Task: estimate the r2SCAN shifted to the HSE06 gap result for O8TlV2Y (I-4m2).
Answer: energy at which direct absorption first reaches 1 per micrometre 3.43 eV, calculated absorption onset relative to the band gap 0.30 eV, energy at which direct absorption first reaches 10 per micrometre 3.91 eV, α_direct at λ = 589 nm 0.00 per μm and ideal PCE at 0.5 μm absorber thickness (direct transitions only) 1.5 %

Q: What does r2SCAN+rVV10 shifted to the HSE06 gap give for CeNaSe2 (R-3m)?
A: The energy at which direct absorption first reaches 1 per micrometre is 3.01 eV, the calculated absorption onset relative to the band gap is 0.19 eV, the energy at which direct absorption first reaches 10 per micrometre is 4.98 eV, the α_direct at λ = 589 nm is 0.00 per μm and the ideal PCE at 0.5 μm absorber thickness (direct transitions only) is 3.6 %.

Task: estimate the r2SCAN shifted to the HSE06 gap result for BaF5Y (P4/mmm).
Answer: energy at which direct absorption first reaches 1 per micrometre 9.18 eV, calculated absorption onset relative to the band gap 0.42 eV, energy at which direct absorption first reaches 10 per micrometre 9.43 eV, α_direct at λ = 589 nm 0.00 per μm and ideal PCE at 0.5 μm absorber thickness (direct transitions only) 0.0 %

Q: What does r2SCAN shifted to the HSE06 gap give for K2O12PtTe3 (R-3m)?
A: The energy at which direct absorption first reaches 1 per micrometre is 3.41 eV, the calculated absorption onset relative to the band gap is 0.59 eV, the energy at which direct absorption first reaches 10 per micrometre is 4.17 eV, the α_direct at λ = 589 nm is 0.00 per μm and the ideal PCE at 0.5 μm absorber thickness (direct transitions only) is 2.0 %.

Q: What does r2SCAN+U shifted to the HSE06 gap give for CrCsF6Rb2 (P-1)?
A: The energy at which direct absorption first reaches 1 per micrometre is 8.32 eV, the calculated absorption onset relative to the band gap is 2.37 eV, the energy at which direct absorption first reaches 10 per micrometre is 8.60 eV, the α_direct at λ = 589 nm is 0.00 per μm and the ideal PCE at 0.5 μm absorber thickness (direct transitions only) is 0.0 %.

Q: What does r2SCAN+rVV10 shifted to the HSE06 gap give for LaMnRbS3 (Cmcm)?
A: The energy at which direct absorption first reaches 1 per micrometre is 3.34 eV, the calculated absorption onset relative to the band gap is 0.31 eV, the energy at which direct absorption first reaches 10 per micrometre is 3.75 eV, the α_direct at λ = 589 nm is 0.00 per μm and the ideal PCE at 0.5 μm absorber thickness (direct transitions only) is 1.9 %.

Task: estimate the r2SCAN shifted to the HSE06 gap result for Cs3F7Sr2 (I4/mmm).
Answer: energy at which direct absorption first reaches 1 per micrometre 8.03 eV, calculated absorption onset relative to the band gap 0.15 eV, energy at which direct absorption first reaches 10 per micrometre 9.27 eV, α_direct at λ = 589 nm 0.00 per μm and ideal PCE at 0.5 μm absorber thickness (direct transitions only) 0.0 %

Q: What does r2SCAN shifted to the HSE06 gap give for AcFrO2 (P63/mmc)?
A: The energy at which direct absorption first reaches 1 per micrometre is 4.25 eV, the calculated absorption onset relative to the band gap is 0.55 eV, the energy at which direct absorption first reaches 10 per micrometre is 4.84 eV, the α_direct at λ = 589 nm is 0.00 per μm and the ideal PCE at 0.5 μm absorber thickness (direct transitions only) is 0.0 %.

Q: What does r2SCAN shifted to the HSE06 gap give for CaGa2GeO6 (C2/c)?
A: The energy at which direct absorption first reaches 1 per micrometre is 4.73 eV, the calculated absorption onset relative to the band gap is 0.16 eV, the energy at which direct absorption first reaches 10 per micrometre is 5.72 eV, the α_direct at λ = 589 nm is 0.00 per μm and the ideal PCE at 0.5 μm absorber thickness (direct transitions only) is 0.0 %.

Q: What does r2SCAN shifted to the HSE06 gap give for ordered Cs0.5Na1.5U2MoO10 (P-1)?
A: The energy at which direct absorption first reaches 1 per micrometre is 3.79 eV, the calculated absorption onset relative to the band gap is 0.13 eV, the energy at which direct absorption first reaches 10 per micrometre is 4.05 eV, the α_direct at λ = 589 nm is 0.00 per μm and the ideal PCE at 0.5 μm absorber thickness (direct transitions only) is 0.3 %.

Task: estimate the r2SCAN+rVV10 shifted to the HSE06 gap result for C5H4CdN2O5 (P21/c).
Answer: energy at which direct absorption first reaches 1 per micrometre 4.27 eV, calculated absorption onset relative to the band gap 0.14 eV, energy at which direct absorption first reaches 10 per micrometre 4.37 eV, α_direct at λ = 589 nm 0.00 per μm and ideal PCE at 0.5 μm absorber thickness (direct transitions only) 0.0 %

Task: estimate the r2SCAN shifted to the HSE06 gap result for C4K2N4PdS4 (P21/c).
Answer: energy at which direct absorption first reaches 1 per micrometre 2.96 eV, calculated absorption onset relative to the band gap 0.09 eV, energy at which direct absorption first reaches 10 per micrometre 3.62 eV, α_direct at λ = 589 nm 0.00 per μm and ideal PCE at 0.5 μm absorber thickness (direct transitions only) 4.4 %

Task: estimate the r2SCAN+rVV10 shifted to the HSE06 gap result for C16H32Cl2Ga2N2O2 (P-1).
Answer: energy at which direct absorption first reaches 1 per micrometre 4.00 eV, calculated absorption onset relative to the band gap 0.11 eV, energy at which direct absorption first reaches 10 per micrometre 4.00 eV, α_direct at λ = 589 nm 0.00 per μm and ideal PCE at 0.5 μm absorber thickness (direct transitions only) 0.0 %

Task: estimate the r2SCAN+U shifted to the HSE06 gap result for Mn3TiP6Te2O24 (R3).
Answer: energy at which direct absorption first reaches 1 per micrometre 2.91 eV, calculated absorption onset relative to the band gap 0.06 eV, energy at which direct absorption first reaches 10 per micrometre 3.47 eV, α_direct at λ = 589 nm 0.00 per μm and ideal PCE at 0.5 μm absorber thickness (direct transitions only) 5.0 %

Q: What does r2SCAN+rVV10 shifted to the HSE06 gap give for C16H6F10N2 (P-1)?
A: The energy at which direct absorption first reaches 1 per micrometre is 3.57 eV, the calculated absorption onset relative to the band gap is 0.11 eV, the energy at which direct absorption first reaches 10 per micrometre is 3.60 eV, the α_direct at λ = 589 nm is 0.00 per μm and the ideal PCE at 0.5 μm absorber thickness (direct transitions only) is 1.0 %.

Q: What does r2SCAN shifted to the HSE06 gap give for AgGe2Na5S7 (C2/c)?
A: The energy at which direct absorption first reaches 1 per micrometre is 3.37 eV, the calculated absorption onset relative to the band gap is 0.43 eV, the energy at which direct absorption first reaches 10 per micrometre is 3.63 eV, the α_direct at λ = 589 nm is 0.00 per μm and the ideal PCE at 0.5 μm absorber thickness (direct transitions only) is 2.7 %.